Calculated properties

With DFT-r2SCAN, we obtain for Cr7Ge in P-4m2 a bulk modulus of 85 GPa.